Calculated properties

With PET-MAD-S 1.6 (machine-learned potential), we obtain for YPb₃ (Pm3̄m, #221) a lowest zone-center optical phonon frequency (negative if imaginary) of 58.77 cm^-1.
Calculations on InGa₂Al₃Sb₆ (R3, #146) with PET-MAD-S 1.6+D3(BJ) (machine-learned potential) yield a lowest zone-center optical phonon frequency (negative if imaginary) of 44.36 cm^-1.
Calculations on Cs₂CdTe₂ (Ibam, #72) with SevenNet-0+D3(BJ) (machine-learned potential) yield a lowest zone-center optical phonon frequency (negative if imaginary) of 34.80 cm^-1.
With PET-OMat-S (machine-learned potential), we obtain for Co₂PtNi (P4/mmm, #123) a lowest zone-center optical phonon frequency (negative if imaginary) of 129.5 cm^-1.
Calculations on Cs2AuSb (Cmcm) with DFT-PBEsol yield a lowest zone-center optical phonon frequency (negative if imaginary) of 26.64 cm^-1.
With MACE-MPA-0 (machine-learned potential), we obtain for Y₂Ru₆Al₃B (P6̄m2, #187) a lowest zone-center optical phonon frequency (negative if imaginary) of -72.52 cm^-1.
Calculations on Ag₂CuSiTe₄ (I4̄2m, #121) with MACE-MPA-0 (machine-learned potential) yield a lowest zone-center optical phonon frequency (negative if imaginary) of 44.25 cm^-1.
Calculations on Mn₃Fe₂Co₂ (R3m, #160) with SevenNet-0 (machine-learned potential) yield a lowest zone-center optical phonon frequency (negative if imaginary) of 61.10 cm^-1.
With MACE-MPA-0 (machine-learned potential), we obtain for BaSrGa₄O₈ (P1, #1) a lowest zone-center optical phonon frequency (negative if imaginary) of 45.14 cm^-1.
Calculations on Ta₅In₃ (Cmmm, #65) with PET-OMAD-S (machine-learned potential) yield a lowest zone-center optical phonon frequency (negative if imaginary) of 91.23 cm^-1.
Calculations on InGa₂Se₃ (C2/m, #12) with PET-OMAD-S+D3(BJ) (machine-learned potential) yield a lowest zone-center optical phonon frequency (negative if imaginary) of 45.26 cm^-1.
When unstrained Li3N (P6/mmm) is measured, the refractive index is 2.12 (at 589 nm). Calculations on α-Li₃N ((0001) in-plane biaxial strain of -2.4%) with DFT-PBEsol yield a lowest zone-center optical phonon frequency (negative if imaginary) of -137.4 cm^-1, an average high-frequency dielectric constant of 6.002 and a mean long-wavelength refractive index of 2.450.